First-principles data

According to HSE06, InMnGaF6 (P312) (+3% biaxial strain in the (0001) plane, other dimensions held) has a magnetic moment of 0.56 μB/atom.
At the MS-PBEl level, the potassium gallium selenide KGaSe2 (No. 140) (remark: doubtful: it includes the strain energy of another functional's geometry) shows a formation energy of -0.94 eV/atom.
At the HSE06+D3 level, CSe (No. 62) (external pressure of 1 GPa) shows a calculated smallest direct gap of 3.596 eV.
At the DD-r²SCANH level, Cs2HgGeSe4 (I-4) shows a calculated smallest direct gap of 2.372 eV.